Computed values

CaCoSb₂ (#129) by DFT-r2SCAN => a-axis lattice constant 4.331 Å, lattice constant c 10.01 Å
Cd₂HgSeTe₂ (#156), neutral mercury-on-cadmium antisite (next to 4 Te), 36-atom cell, chemical potentials of the pure elements by DFT-r2SCAN => formation energy 0.8 eV
Rb2AgCuBr4Cl2 (I4/mmm) by DFT-HSE06 => calculated max. energy gap near EF 2.690 eV, calculated electronic gap between occupied and empty levels 0.357 eV
RbGeVCl₆ (#149), neutral chlorine self-interstitial, 27-atom cell, chemical potentials of the pure elements by DFT-PBEsol => formation energy -0.7 eV
Hf₄FeP (#124), arsenic-on-phosphorus substitution, 1 out of 4 by DFT-r2SCAN => energy of substitution 0.4 eV
Fe₄Ga₂SnGe (#139) by DFT-PBEsol => D(E) averaged from about 0.4 eV below to about 0.4 eV above EF 0.971 states/eV per atom, DOS spin polarization near EF -20.65 %, maximum local spin moment 0.400 μB, mixing enthalpy with respect to P4/mmm Fe₄Ga₃Ge and P4/mmm Fe₄Sn₃Ge 7.993 meV atom⁻¹
YNi₂Al₂(1 0 0) (#139), 6.0 Å thick film by DFT-r2SCAN (remark: doubtful) => D(E) averaged from about 0.2 eV below to about 0.2 eV above EF 0.719 states/eV per atom
Sc₂Pt₂Ga (#71), silicon-on-gallium substitution, 1 out of 6 by r²SCAN+D3(BJ)-ATM+SOC (remark: doubtful: it includes the strain energy of another functional's geometry) => energy of substitution 0.0 eV
CaY₂Ag₆(10-10) (#191), 14.0 Å thick film by DFT-HSE06 => work function 3.7 eV
Ni₂AgSn₄ (#166) by DFT-PBEsol => compression modulus 95 GPa
Sn₄S₆SeTe (#160), neutral tellurium self-interstitial, 24-atom cell, chemical potentials of the pure elements by AM05 (remark: doubtful: it includes the strain energy of another functional's geometry) => formation energy 1.0 eV
CoNi₃(11-20) (#187), 3.7 Å thick film by DFT-HSE06 (remark: doubtful: the cells may be in different spin or electronic states, so their differences needn't come from the stated change) => magnetization M 1.2 μB per atom
CsVS₃, (100)-oriented slab, ca. 10 Å thick, in the ordered crystal's own setting, outermost S sites occupied by Se by DFT-HSE06 => calculated minimum direct band gap 0.800 eV
ZrIrCoZn (#216), platinum-on-iridium substitution, 1 out of 8 by PBEsol+DMFT => max. long-lived d moment (PM state) 0.292 μB, largest instantaneous d-electron local moment 1.458 μB
Sc₃Te₂Se₂ (#2), yttrium-on-scandium substitution (next to 3 Se and 3 Te), 1 out of 12 by DFT-HSE06 => energy of substitution -0.4 eV
Ba2C2Cl (C2/c) by TM (remark: doubtful: the average over energy may be far from the value at the Fermi level itself, and can even change the other way) => D(E) averaged from about 0.4 eV below to about 0.4 eV above EF 0.361 states/eV per atom
YFe4Si2 (P42/mnm), (100) surface, 10.5 Å film by DFT-HSE06 => D(E) averaged from about 0.2 eV below to about 0.2 eV above EF 0.425 states/eV per atom, DOS spin polarization near EF -13.51 %, maximum local spin moment 3.030 μB
Ag2SnSSe2 (Cm), Mg substituting for Ag, 1 in 12 by DFT-PBEsol (remark: doubtful) => energy of substitution -1.8 eV
Ti₃NbGe₅Si₃ (#3), neutral vacant germanium site (next to 8 Ge, 2 Nb, 1 Si and 3 Ti), 36 atoms per supercell by DFT-PBEsol => D(E) averaged from about 0.4 eV below to about 0.4 eV above EF 0.417 states/eV per atom
Ag5Cu (Cm) by N12 (remark: doubtful: it includes the strain energy of another functional's geometry) => formation energy per atom 0.0 eV atom⁻¹
InAlS2 (Ima2), (010) surface, 4.5 Å film by mBEEF => ionization potential (IP) 5.7 eV
Sr₂MgZn₄Si₃ (#115), neutral vacant strontium site, 30 atoms per supercell by BEEF-vdW => D(E) averaged from about 0.4 eV below to about 0.4 eV above EF 0.302 states/eV per atom
Y3Ru2Ge4 (C2/m) by PET-MAD-S 1.6 (machine-learned potential) (remark: without LO-TO splitting) => highest-frequency Γ mode without LO–TO splitting 274 cm-1
Cu₂HPS₄ (#1) by DFT-PBEsol => average volume per atom 16 Å3/atom
KRb3Al4As4O2 (P1) by DFT-r2SCAN => formation energy per atom -1.3 eV atom⁻¹
Sc₂S(10-10) (#194), 14.8 Å thick film by mBEEF (remark: doubtful: it includes the strain energy of another functional's geometry) => surface energy 1.2 J m-2
InGaAl2O6 (R-3), Sn substituting for In, 1 in 4 by DFT (LDA) (remark: doubtful: it includes the strain energy of another functional's geometry) => energy of substitution 1.7 eV
PbO (P63mc), sheet, 1 layer by rVV10 => direction-averaged hole mass mh (harmonic mean) 1.499 m0
ZrTaN₃ (#62), ruthenium-on-tantalum substitution, 1 out of 8 by PET-OMat-S+D3(BJ) (machine-learned potential) => energy of substitution 5.0 eV
RuCo2Ni2Al5 (P4mm) by DFT-HSE06 => calculated energy gap 0.0 eV
HfZrS₃Se (#12), free-standing 2D crystal, number of layers: 5 by WC => conduction band minimum below the vacuum level 5.4 eV
LiCa₂TcH₆ (#225), iron-on-technetium substitution, 1 out of 4 by DFT-r2SCAN => a-axis lattice constant 7.259 Å, average of the 6 shortest interatomic distances from the doping site 1.682 Å, volumetric strain based on volume per atom -1.610 %